Computed values

With PBEsol, we obtain for ScTaO4 (I-4m2, #119) a mean atomic volume of 13.1 A^3/atom. Calculations on TiSi2O6 (C2, #5) with MS2 (remark: doubtful: it includes the strain energy of another functional's geometry) yield a formation enthalpy of -2.95 eV per atom. With PBEsol, we obtain for Sc3CoB2C2 (Imm2, #44) a lattice parameter a of 3.478 Å, a cell length b of 4.415 Å, a c lattice constant of 12.13 Å, a density of 4.268 g/cm^3, a ⟨dNN⟩ of 1.911 Å and a distance from cobalt to the closest atom in its first coordination shell of 2.057 Å. Calculations on B2 PdAl (Pm-3m, #221) (at 5 GPa) with PBEsol yield a mean atomic volume of 13.9 A^3/atom.